Simulation summary

| Compound | System | Theory | Remark | Stable charge across the gap of amorphous In3GaZn2O8 [e] |
|---|---|---|---|---|
| Al on In's site near the interface of amorphous Al2O3 on amorphous In3GaZn2O8 | 3.1 Å into the amorphous In3GaZn2O8 from interface 1, at a site bonded to 4 O | TASK | one site in one model; shallow levels aren't counted; includes a wider rearrangement of the stack | 0.00 |